{"compound": "Br in place of one Ni atom 5.2 Å below the ferromagnetic Ni(100) surface", "method": "rev-vdW-DF2", "perpendicular height of bromine measured from the outermost atoms of the clean surface [angstrom]": -5.13, "Br displacement from the ideal lattice site [angstrom]": 0.07, "minimum Br–Ni interatomic distance [angstrom]": 2.52, "net Bader charge of Br [e]": -0.27, "ΔM_slab [Bohr magnetons]": -1.4, "maximal displacement magnitude among host atoms [angstrom]": 0.15}
{"compound": "Br in place of one Si atom 0.3 Å below the Si-terminated C49-TiSi2(021) surface", "system": "axes a < c < b, Br relaxes off the site", "method": "rev-vdW-DF2", "remark": "the real surface would probably be partly covered by its own adatoms", "perpendicular height of bromine measured from the outermost atoms of the clean surface [angstrom]": 0.79, "Br displacement from the ideal lattice site [angstrom]": 1.69, "minimum Br–Si interatomic distance [angstrom]": 2.49, "minimum Br–Ti interatomic distance [angstrom]": 2.82, "net Bader charge of Br [e]": -0.59, "maximal displacement magnitude among host atoms [angstrom]": 0.23}